r2SCAN+rVV10 predicts that Mn2GeSe5 (space group P3m1) has an atomic volume of 21.4 Å³ per atom.

r2SCAN+rVV10 predicts that Tm11Os4 (space group Fm-3m) (remark: 4f levels left out) has a calculated energy band gap of 0.00 eV.

DFT (r2SCAN) gives TaMoO (space group P63/mmc) an atomic volume of 15.9 Å³ per atom.

r2SCAN+rVV10 predicts that Y2PtP2S (space group Pm) has an atomic volume of 19.6 Å³ per atom.